amorphous InGaO_x (In/Ga = 1/1), O atom (neighbours In at 2.05 Å (which has 4 O), In at 2.28 Å (6 O), In at 2.29 Å (6 O), In at 2.56 Å (7 O); 3.61 Å from the defect) at an O vacancy holding two H (charge 0; as two H on metals; the missing O was bonded to 3 In and 1 Ga; nearest metals In at 1.9 Å, In at 2.1 Å, Ga at 2.4 Å, In at 2.5 Å and In at 3.9 Å); r2SCAN ΔSCF (remark: not checked against measurements; a learned potential made the glass); O 1s BE shift vs. mean O BE of the defect-free film: -0.42 eV
zinc-blende InP (F-43m), P-on-In antisite defect next to a P-on-In antisite defect, charge -1, spin 1/2, about C1 symmetry, nucleus: P with 2 P at 2.23 to 2.24 Å, part of the defect and with the most spin; DD-PBE0 on HSE06 geometries (remark: this charge is never the stable one); spin density integrated over the atom's Voronoi cell: 0.368 electrons
Zn_i in amorphous TiSi, initially placed in the largest voids and relaxed, averaged over sites; DFT-r2SCAN (remark: a learned potential made the glass); Bader partial charge of zinc at the transition state of the lowest-activation-energy hop: -0.39 e; Zn Bader volume in the transition state for the lowest-barrier migration hop: 15.1 Å³; Zn magmom at the transition state of the easiest hop: 0 Bohr magnetons; nearest-neighbour distance of Zn at the saddle point of the lowest-barrier hop: 2.32 Å
cubic Au (Fm-3m), B at a vacancy trap site, CN(B–Au) = 5, incl. E_f(vacancy), ref. rhombohedral α-B; RPBE on rescaled r2SCAN geometries (remark: not checked against measurements); heat of solution without zero-point correction: 1.92 eV